DFT results

compound  symmetry  case  lab value  theory  remark  calculated E_g^dir [eV]
Hg2InAlI4  P1  -  -  HISS  -  2.089
AuBC4N4  P-43m  on the lattice of CuBC4N4  -  MS2  -  4.170
triclinic MgBeSn2P2As2  P1  (001)-plane biaxial strain: +3%  -  PBEsol+D3(BJ)  -  0.588
hexagonal YHBrI  P6_3mc  ε_[0001] = -1%, uniaxial  -  rVV10  -  3.161
triclinic antimony selenide  P-1  -  Sb2Se3 (Pnma): smallest direct gap 1.22 eV  DSH  -  1.924
Sr2HgO2Cl2  C2/m  -  -  DSH  -  6.975
trigonal Zn3S2Te  P3m1  (0001)-plane biaxial strain: -0.5%  -  PBEsol0  -  1.819
monoclinic LaInSeS  Pm  -  -  WC  doubtful: the gap is so narrow that the bands may be crossed or inverted  0.804
tetragonal HfZr2SiO8  I-42m  -  -  CAM-B3LYP  -  9.508
Ba2LaSbO6  Fm-3m  on the lattice of Ba2YSbO6  -  GGA-PBEsol  -  4.516
rhombohedral SrSb2SnO6  R3  ε_[0001] = +4.5%, uniaxial  -  evGW@r2SCAN  -  5.503
CdHgZn3Se5  Imm2  -  -  AM05  -  0.459